{"compound": "alpha-Pt2Si", "system": "relaxed using the r2SCAN functional", "method": "r2SCAN + Boltzmann transport with a constant mean free path", "remark": "this method missed its lab check; the mean Hall coefficient's sign depends on the scattering that is assumed; the bands' parts of the mean Hall coefficient nearly cancel, so unequal scattering could change even its sign; so anisotropic that a polycrystal's value can lie far from the mean", "ordinary weak-field Hall coefficient at 295 K (negative if electron-like) (field along a) [×10⁻¹⁰ m³/C]": -0.301, "ordinary weak-field Hall coefficient at 295 K (negative if electron-like) (field along c) [×10⁻¹⁰ m³/C]": 0.799, "ordinary weak-field Hall coefficient at 295 K (negative if electron-like) (averaged over directions) [×10⁻¹⁰ m³/C]": 0.066}
{"compound": "WC-type NbN", "system": "relaxed using the r2SCAN functional", "method": "LAK + Boltzmann transport with a constant mean free path", "remark": "the same calculation in r2SCAN missed its lab check", "ordinary weak-field Hall coefficient at 295 K (negative if electron-like) (field along a) [×10⁻¹⁰ m³/C]": 85.4, "ordinary weak-field Hall coefficient at 295 K (negative if electron-like) (field along c) [×10⁻¹⁰ m³/C]": 63.4, "ordinary weak-field Hall coefficient at 295 K (negative if electron-like) (averaged over directions) [×10⁻¹⁰ m³/C]": 78.0}
{"compound": "β-Mn-type Mo3Al2C", "system": "relaxed using the r2SCAN functional", "method": "HSE06 + Boltzmann transport with a constant mean free path", "remark": "the same calculation in r2SCAN missed its lab check", "ordinary weak-field Hall coefficient at 295 K (negative if electron-like) [×10⁻¹⁰ m³/C]": 10.1}
{"compound": "Ag1 F3 Rb1", "space_group": "I4/mcm, #140", "system": "relaxed using the r2SCAN functional", "method": "r2SCAN + Boltzmann transport with a constant mean free path", "remark": "this method missed its lab check; the mean Hall coefficient's sign depends on the scattering that is assumed; the bands' parts of the mean Hall coefficient nearly cancel, so unequal scattering could change even its sign", "ordinary weak-field Hall coefficient at 295 K (negative if electron-like) (field along a) [×10⁻¹⁰ m³/C]": -6.50, "ordinary weak-field Hall coefficient at 295 K (negative if electron-like) (field along c) [×10⁻¹⁰ m³/C]": 3.13, "ordinary weak-field Hall coefficient at 295 K (negative if electron-like) (averaged over directions) [×10⁻¹⁰ m³/C]": -3.29}
{"compound": "L12 TiIr3", "system": "relaxed using the r2SCAN functional", "method": "r2SCAN + Boltzmann transport with a constant relaxation time", "remark": "this method missed its lab check on Hall coefficients for a constant mean free path", "ordinary weak-field Hall coefficient at 295 K (negative if electron-like) [×10⁻¹⁰ m³/C]": 2.00}
{"compound": "B2 La1 Rh3", "space_group": "P6/mmm, #191", "system": "relaxed using the r2SCAN functional", "method": "LAK + Boltzmann transport with a constant mean free path", "remark": "the same calculation in r2SCAN missed its lab check; so anisotropic that a polycrystal's value can lie far from the mean", "ordinary weak-field Hall coefficient at 295 K (negative if electron-like) (field along a) [×10⁻¹⁰ m³/C]": 2.49, "ordinary weak-field Hall coefficient at 295 K (negative if electron-like) (field along c) [×10⁻¹⁰ m³/C]": 6.42, "ordinary weak-field Hall coefficient at 295 K (negative if electron-like) (averaged over directions) [×10⁻¹⁰ m³/C]": 3.80}
{"compound": "YCd3", "space_group": "Fm-3m", "system": "r2SCAN structure", "method": "HSE06 + Boltzmann transport with a constant relaxation time", "remark": "the same calculation in r2SCAN missed its lab check on Hall coefficients for a constant mean free path", "ordinary weak-field Hall coefficient at 295 K (negative if electron-like) [×10⁻¹⁰ m³/C]": -3.94}
{"compound": "SrAu3Ge", "space_group": "P4/nmm", "system": "r2SCAN structure", "method": "HSE06 + Boltzmann transport with a constant mean free path", "remark": "the same calculation in r2SCAN missed its lab check", "ordinary weak-field Hall coefficient at 295 K (negative if electron-like) (field along a) [×10⁻¹⁰ m³/C]": -3.85, "ordinary weak-field Hall coefficient at 295 K (negative if electron-like) (field along c) [×10⁻¹⁰ m³/C]": -2.09, "ordinary weak-field Hall coefficient at 295 K (negative if electron-like) (averaged over directions) [×10⁻¹⁰ m³/C]": -3.27}
{"compound": "Ge2 Ir2 La1", "space_group": "P4/nmm, #129", "system": "relaxed using the r2SCAN functional", "method": "HSE06 + Boltzmann transport with a constant mean free path", "remark": "the same calculation in r2SCAN missed its lab check; a component's sign depends on the scattering that is assumed; so anisotropic that a polycrystal's value can lie far from the mean", "ordinary weak-field Hall coefficient at 295 K (negative if electron-like) (field along a) [×10⁻¹⁰ m³/C]": 5.90, "ordinary weak-field Hall coefficient at 295 K (negative if electron-like) (field along c) [×10⁻¹⁰ m³/C]": 0.760, "ordinary weak-field Hall coefficient at 295 K (negative if electron-like) (averaged over directions) [×10⁻¹⁰ m³/C]": 4.19}
{"compound": "B4 Os1 Y1", "space_group": "Pbam, #55", "system": "relaxed using the r2SCAN functional, c the shortest axis and b the longest", "method": "r2SCAN+SOC + Boltzmann transport with a constant relaxation time", "remark": "the same calculation in r2SCAN missed its lab check on Hall coefficients for a constant mean free path", "ordinary weak-field Hall coefficient at 295 K (negative if electron-like) (field along a) [×10⁻¹⁰ m³/C]": -4.97, "ordinary weak-field Hall coefficient at 295 K (negative if electron-like) (field along b) [×10⁻¹⁰ m³/C]": -4.48, "ordinary weak-field Hall coefficient at 295 K (negative if electron-like) (field along c) [×10⁻¹⁰ m³/C]": -13.4, "ordinary weak-field Hall coefficient at 295 K (negative if electron-like) (averaged over directions) [×10⁻¹⁰ m³/C]": -7.60}
{"compound": "RhZn", "space_group": "Pm-3m", "method": "r2SCAN + Boltzmann transport with electron-phonon scattering", "remark": "this method missed its lab check on Hall coefficients for a constant mean free path", "ordinary weak-field Hall coefficient at 295 K (negative if electron-like) [×10⁻¹⁰ m³/C]": 1.55, "phonon-limited Hall mobility at 295 K [cm²/(V s)]": 35}
{"compound": "δ-Pd2Al3", "system": "relaxed using the r2SCAN functional", "method": "r2SCAN+SOC + Boltzmann transport with a constant mean free path", "remark": "the same calculation in r2SCAN missed its lab check", "ordinary weak-field Hall coefficient at 295 K (negative if electron-like) (field along a) [×10⁻¹⁰ m³/C]": 1.93, "ordinary weak-field Hall coefficient at 295 K (negative if electron-like) (field along c) [×10⁻¹⁰ m³/C]": 3.31, "ordinary weak-field Hall coefficient at 295 K (negative if electron-like) (averaged over directions) [×10⁻¹⁰ m³/C]": 2.39}
{"compound": "Ir1 Mg3", "space_group": "P6_3/mmc, #194", "system": "relaxed using the r2SCAN functional", "method": "HSE06 + Boltzmann transport with a constant mean free path", "remark": "the same calculation in r2SCAN missed its lab check", "ordinary weak-field Hall coefficient at 295 K (negative if electron-like) (field along a) [×10⁻¹⁰ m³/C]": 1.02, "ordinary weak-field Hall coefficient at 295 K (negative if electron-like) (field along c) [×10⁻¹⁰ m³/C]": 0.381, "ordinary weak-field Hall coefficient at 295 K (negative if electron-like) (averaged over directions) [×10⁻¹⁰ m³/C]": 0.806}
{"compound": "LiAu3", "space_group": "Pm-3m", "system": "r2SCAN structure", "method": "LAK + Boltzmann transport with a constant relaxation time", "remark": "the same calculation in r2SCAN missed its lab check on Hall coefficients for a constant mean free path; the mean Hall coefficient's sign depends on the scattering that is assumed", "ordinary weak-field Hall coefficient at 295 K (negative if electron-like) [×10⁻¹⁰ m³/C]": 0.787}
{"compound": "Ti5CuSb3", "space_group": "P63/mcm", "system": "r2SCAN structure", "method": "PBEsol + Boltzmann transport with a constant relaxation time", "remark": "the same calculation in r2SCAN missed its lab check on Hall coefficients for a constant mean free path; so anisotropic that a polycrystal's value can lie far from the mean", "ordinary weak-field Hall coefficient at 295 K (negative if electron-like) (field along a) [×10⁻¹⁰ m³/C]": 5.28, "ordinary weak-field Hall coefficient at 295 K (negative if electron-like) (field along c) [×10⁻¹⁰ m³/C]": -19.4, "ordinary weak-field Hall coefficient at 295 K (negative if electron-like) (averaged over directions) [×10⁻¹⁰ m³/C]": -2.94}
{"compound": "Ba1 Cu2 Sb2", "space_group": "P4/nmm, #129", "system": "relaxed using the r2SCAN functional", "method": "r2SCAN + Boltzmann transport with a constant relaxation time", "remark": "this method missed its lab check on Hall coefficients for a constant mean free path; so anisotropic that a polycrystal's value can lie far from the mean", "ordinary weak-field Hall coefficient at 295 K (negative if electron-like) (field along a) [×10⁻¹⁰ m³/C]": 5.63, "ordinary weak-field Hall coefficient at 295 K (negative if electron-like) (field along c) [×10⁻¹⁰ m³/C]": 1.63, "ordinary weak-field Hall coefficient at 295 K (negative if electron-like) (averaged over directions) [×10⁻¹⁰ m³/C]": 4.29}